Q: What does DFT-PBEsol give for the band of the bend of OH bonded to Si (mixed with the Si-O stretch of OH bonded to Si; motion of the slab's own bonds; the higher in wavenumber of 2 such; 2 modes per cell) at the reacting site before the step O-SiMe3* + ZrCl4 → O-ZrCl3* + SiMe3Cl (earlier: SiMe3(NMe2) binds at O-H and loses NMe2 as HNMe2) on low-cristobalite SiO2(101) (single-silanol coverage: 4.9 nm⁻²) (1.6 nm² cell) (remark: such values missed their lab check in r2SCAN+rVV10)?
A: The mean harmonic wavenumber weighted by IR intensity is 978 cm⁻¹.

Q: What does transition-state theory with Eckart tunneling on ωB97M-V//ωB97X-D3(BJ) give for the gas-phase insertion WH2Cp2 + SiHCl → WH(SiH2Cl)Cp2 (remark: this method missed its lab check on rates; overstated, as the saddle lies below the reactants; may be far slower at low pressure)?
A: The log₁₀ reaction probability per collision (100 °C, high-pressure limit) is -3.1, the log₁₀ reaction probability per collision (200 °C, high-pressure limit) is -3.6, the log₁₀ reaction probability per collision (300 °C, high-pressure limit) is -3.9 and the log₁₀ reaction probability per collision (400 °C, high-pressure limit) is -4.1.

Q: What does r2SCAN with HSE06 band edges give for Ca on Al's site in GaAl7N8 in Cm (an ordered alloy, on the 2a site with 4 N neighbours at a mean 1.90 Å, with the pure elements as reservoirs) (remark: not converged with the cell's size; not checked against measurements)?
A: The formation energy ΔEf with the Fermi level at the center of the bandgap is 3.15 eV and the preferred defect charge q with the electron chemical potential at mid-gap is -1 e.

Task: estimate the LAK ΔSCF on r2SCAN geometries result for a Zn atom (neighbours O at 1.99, 2.00 and 2.02 Å; H at 1.55 Å; nearest metal Zn at 2.93 Å; 1.55 Å from the defect) at interstitial H (charge -1; as H on metal; nearest metals Zn at 1.5 Å, Zn at 1.8 Å, Zn at 2.1 Å, Zn at 2.7 Å and Zn at 3.1 Å) in amorphous In-Zn-O with In:Zn = 1:3 (remark: not checked against measurements; a learned potential made the glass; usually not the lowest form at this charge; without the cell's charged background, about 0.2 eV higher per unit of positive charge).
Answer: Zn 2p BE shift vs. mean Zn BE of the defect-free film -0.13 eV

Task: estimate the r2SCAN on HSE06 geometries result for Ca on Al's site next to S on N's site in wurtzite AlN in P63mc (charge +1, spin 1/2, about Cs symmetry, nucleus: N with 3 Al at 1.89 to 1.97 Å and 1 Ca at 2.18 Å, with the most spin) (remark: in a test radical the isotropic part was over 25% off the all-electron value).
Answer: isotropic ¹⁴N hfcc 41.6 MHz and axial part b of the ¹⁴N hyperfine interaction (A∥ = a_iso + 2b) 32.4 MHz

Q: What does rev-vdW-DF2 give for a single Fe adatom on monolayer MoSe2 (unreacted with the surface) (remark: the same calculation in r2SCAN+rVV10 missed its lab check)?
A: The adsorption energy relative to the isolated gas-phase atom (positive = exothermic) is 1.85 eV.

Q: What does r2SCAN+rVV10 with HSE06 band edges give for interstitial K in GeAsSe in Pnna (in the growth that favours it most, with chemical potentials relative to the elements of -2.29 eV for K) (remark: a lower state may be missing; not converged with the cell's size; not checked against measurements)?
A: The defect formation energy at the valence band maximum (q = +1) is 0.15 eV and the formation energy ΔEf with the Fermi level at the center of the bandgap is 1.28 eV.

Q: What does DD-r2SCAN give for Sb on Zr's site in monoclinic ZrO2 in P21/c (net spin 1 μB at charge 0 and 0 μB at charge -1) (remark: one charge is never the lowest (negative U); such values missed their lab check)?
A: The vertical emission energy for recombination of a conduction band electron with the defect in charge state 0 is 1.53 eV and the vertical photoionization energy for electron emission from charge state -1 is 3.96 eV.

Task: estimate the RPBE result for a single Ti adatom on Ag(111) under 3% of biaxial tension (remark: the same calculation in r2SCAN+rVV10 missed its lab check on metal adatoms).
Answer: energy change on adsorbing an isolated atom on the surface (negative if bound) -2.173 eV

Q: What does r2SCAN-D4//ωB97X-D3(BJ) give for the gas-phase ligand-exchange reaction Rh(C2H5)2Cl + Zn(C2H5)2 → Rh(C2H5)3 + Zn(C2H5)Cl (remark: not checked against measurements)?
A: The 298 K reaction enthalpy is -57.1 kJ mol⁻¹.

Task: estimate the HSE06 on r2SCAN+rVV10 geometries result for a 180° wall with an (010) wall plane in the polar o-phase (Pca2_1) of Hf0.5Zr0.5O2 (with the tetragonal pattern reversed and the polar layers in register, which is locally Pbca, cations ordered in planes that alternate along c, at +1% biaxial strain across the polar axis) (remark: not checked against measurements).
Answer: DW energy 12 mJ/m²

Q: What does DFT (r2SCAN) give for the substitutional-interstitial Cu-N pair (Cu on the Rh site) in Rh in Fm-3m, #225 (108-site supercell, 3.32 Å apart, sharing 3 host neighbours, N beside 6 Rh)?
A: The shortest N-Rh interatomic distance is 2.00 angstrom.

Task: estimate the ωB97X-D3(BJ) result for the product adduct Nb(N(CH3)2)4Cl···HN(CH3)2 of the gas-phase protolysis of Nb(N(CH3)2)5 by HCl (singlet).
Answer: hydrogen–nitrogen distance for the bond that the reaction forms 1.02 angstrom and H-N MBO (bond formed on reaction) 0.92

Q: What does HSE06 ΔSCF on r2SCAN+rVV10 geometries give for a Si atom (bonded to H and 3 N) of intact adsorbed SiH(NMe2)3 on clean anatase-TiO2(101) slab (coverage 0.86 per nm²) (remark: its lab check passed, but had no case like this; at best metastable, as a reacted form is lower)?
A: The EB(Si 2p3/2) (adsorbate-free surface E_vac = 0, calibrated to one experimental line) is 107.34 eV.

Q: What does hybrid DFT (HSE06) give for an added F atom (bonded to 1 Si at 1.60 Å; 0.4 Å into the amorphous Al2O3 from the interface) at a Si dangling bond (backed by two Si and one O) with added F (charge 0; 0.2 Å into the Si from the interface) in a stack of Al2O3 on Si(001) (remark: one small model of the interface)?
A: The IAO partial charge on F in the ground state is -0.52 e.

Task: estimate the RPBE//r2SCAN+rVV10 result for a neutral Y atom on Al's site in bare AlN(10-10) (1.23 nm² cell) (remark: r2SCAN+rVV10 missed its lab check; includes a rearrangement of the surface).
Answer: ΔE_seg(L6→L3), negative for favourable segregation -0.49 eV